DFT results

Within HSE06, InZnGaAl2 in I4mm is found to have a density of states within about 0.2 eV of the Fermi level of 0.300 states/eV per atom.

Within PBEsol, Pb2SSe3Sn2 in Pmm2 (-0.75% strain applied along the [010] axis) is found to have a lowest optical phonon at the zone centre (negative if imaginary) of -84.17 cm⁻¹.

Within PBEsol, CoNiPt2 in P4/mmm is found to have a volume of 13 Å³/atom.

Within r2SCAN, HfScZr3 in Cm is found to have an energy of formation of 0.1 eV/atom.

AsZr in P6_3mc was studied in HSE06 (remark: doubtful: it includes the strain energy of another functional's geometry), where its energy of formation equals -0.5 eV/atom.

Within PET-OMAD-S (machine-learned potential), SrPdSb in P63/mmc is found to have an elastic constant C44 of 23.04 GPa, a Poisson's ratio (Hill average) of 0.345, a longitudinal speed of sound in a polycrystal of 3.557 km/s, a transverse speed of sound in a polycrystal of 1.730 km/s and an elastic Debye temperature of 193.9 K.

Within HSE06, SrLuZn2Ga2 in P-3m1 (remark: doubtful: it includes the strain energy of another functional's geometry) is found to have an energy of formation of -0.5 eV/atom.

Within vdW-DF-cx, Co2Mg6Ni3Rh in Immm is found to have a volume of 14 Å³/atom.

Zr2CB in Pmma was studied in PBEsol, where its density of states within about 0.2 eV of the Fermi level equals 0.394 states/eV per atom, its shear modulus (Hill average) equals 118.6 GPa, its Young's modulus (Hill average) equals 296.6 GPa, its Poisson's ratio (Hill average) equals 0.251, its longitudinal speed of sound in a polycrystal equals 7.510 km/s and its transverse speed of sound in a polycrystal equals 4.333 km/s.

Within r2SCAN, AgGaTa in P4/nmm is found to have a volume of 17 Å³/atom.

InIrRhTi in I-4m2 was studied in HSE06, where its lowest optical phonon at the zone centre (negative if imaginary) equals 140.4 cm⁻¹.

Within r2SCAN, AgCu2SbTe4 in I-42m is found to have a density of states within about 0.2 eV of the Fermi level of 0.167 states/eV per atom.